First-principles data

With DFT-r2SCAN, we obtain for germanium monophosphide in P4_2/m a net magnetic moment of 0.00 μB per atom.
Calculations on Ag4Bi2O5 in Pnna with r2SCAN+rVV10 yield a net magnetic moment of 0.00 μB per atom.
With DFT-r2SCAN, we obtain for Hf3S4 in Amm2 a net magnetic moment of 0.00 μB per atom.
With DFT-r2SCAN, we obtain for Ti5Pt3 in P6_3/mcm a net magnetic moment of 0.00 μB per atom.
Calculations on Mn2NiGa2B2 in P2/m with DFT-r2SCAN yield a net magnetic moment of 0.00 μB per atom.
Calculations on V3AlC2 in P6_3/mmc with DFT-r2SCAN yield a net magnetic moment of 0.00 μB per atom.
Calculations on ordered CaMg0.5Hg0.5S2 in P-3m1 with DFT-r2SCAN yield a net magnetic moment of 0.00 μB per atom.
Calculations on Mn2Fe3Co4 in I4/mmm with DFT-r2SCAN yield a net magnetic moment of 0.00 μB per atom.
Calculations on beryllium phosphorus nitride in I-42d with DFT-r2SCAN yield a net magnetic moment of 0.00 μB per atom.
Calculations on Ca10Se3F16 in Pmm2 with DFT-r2SCAN yield a net magnetic moment of 0.00 μB per atom.
Calculations on TaNbO5 in P-1 with DFT-r2SCAN yield a net magnetic moment of 0.00 μB per atom.
With r2SCAN+U, we obtain for FeTi6SbO16 in P2 (remark: the magnetic order is undecided) a net magnetic moment of 0.21 μB per atom.